Co on the Al site at the coincidence interface between NiAl(110) and Ta-terminated TaN(0001) in the WC structure, interfacial solute density of one atom per 1.51 nm², 13:20 surface cells in coincidence at 16.1°, TaN side strained by 1.5% and -0.6% / PBEsol (remark: the same calculation in r2SCAN missed its lab check; an idealized interface, with no sites tried inside the TaN; the conductor would break within itself first) / Rice-Wang ΔW_sep per solute, solute retained on the cleaved TaN surface (< 0 embrittling): 2.17 eV
gas-phase protolysis MoHCp(CO)3 + CH3OH → Mo(CH3O)Cp(CO)3 + H2 / PBE0-D3(BJ) on a saddle from the learned potential OrbMol-v2 (remark: not checked against measurements; DFT didn't confirm this saddle) / electronic energy change from the separated reactants to the transition structure on the singlet potential energy surface: 225.2 kJ mol⁻¹